Computed values

Q: What does HSE06 on r2SCAN geometries give for a Ga atom (neighbours O at 1.80, 1.85 and 1.90 Å; nearest metal Zn at 2.87 Å; 3.84 Å from the defect) with the most spin in its sphere at an O vacancy holding one H (charge 0; as H on metal; the missing O was bonded to 1 Ga and 3 Zn; nearest metals Ga at 1.6 Å, Zn at 1.8 Å, Zn at 2.2 Å, Zn at 3.7 Å and Zn at 3.8 Å) in amorphous InGaZnO4 of low density (4.75 g/cm³) (remark: a learned potential made the glass; this form is never the stable one in HSE06)?
A: The atomic s spin population ρ_s in the PAW sphere is 0.095 electrons, the atomic p spin population (PAW sphere) is 0.103 electrons and the d spin density integrated over the atom's PAW sphere is 0.016 electrons.